Calculated properties

r2SCAN meta-GGA gives a Li(100) slab [Fm-3m] an adsorption energy of intact H2O (r²SCAN) of -0.66 eV.
r2SCAN meta-GGA gives a Mn2Nb Laves phase(10-10) slab an adsorption energy of intact H2O (r²SCAN) of -0.80 eV.
r2SCAN meta-GGA predicts that a Hf4N4Ti(001) slab [I4/m] has an adsorption energy of intact H2O (r²SCAN) of -0.79 eV.
r2SCAN meta-GGA predicts that a LuN2Zr(10-14) slab [R-3m] has an adsorption energy of intact H2O (r²SCAN) of -0.72 eV.
r2SCAN meta-GGA gives a C4Ti3W(01-18) slab [R-3m] an adsorption energy of intact H2O (r²SCAN) of -0.66 eV.
r2SCAN meta-GGA gives an AuCu4Er(111) slab [F-43m] an adsorption energy of intact H2O (r²SCAN) of -0.99 eV.
r2SCAN meta-GGA predicts that an AlNi15Zn4(115) slab [P4/mmm] has an adsorption energy of intact H2O (r²SCAN) of -0.40 eV.
r2SCAN meta-GGA gives a tetragonal Ge3Nb5(213) slab an adsorption energy of intact H2O (r²SCAN) of -1.04 eV.
r2SCAN meta-GGA gives the (112) surface of HfCuSiAs [P4/nmm] an adsorption energy of intact H2O (r²SCAN) of -1.05 eV.
r2SCAN meta-GGA gives a PTe3Y3(001) slab [P21/m] an adsorption energy of intact H2O (r²SCAN) of -0.91 eV.
r2SCAN meta-GGA predicts that the (110) surface of SrRh4Ge6 [I-42m] has an adsorption energy of intact H2O (r²SCAN) of -0.73 eV.
r2SCAN meta-GGA predicts that a HfN6Ta3(001) slab [P21/m] has an adsorption energy of intact H2O (r²SCAN) of -1.33 eV.
r2SCAN meta-GGA gives a CrSi2-type Ge2Nb(11-21) slab an adsorption energy of intact H2O (r²SCAN) of -0.95 eV.
r2SCAN meta-GGA gives a Fe2GaNi5(012) slab [Fmmm] an adsorption energy of intact H2O (r²SCAN) of -0.56 eV.
r2SCAN meta-GGA gives a Mo2TaTi2(110) slab [I4/mmm] an adsorption energy of intact H2O (r²SCAN) of -0.86 eV.
r2SCAN meta-GGA gives an AlCNb2 MAX phase(10-10) slab an adsorption energy of intact H2O (r²SCAN) of -0.76 eV.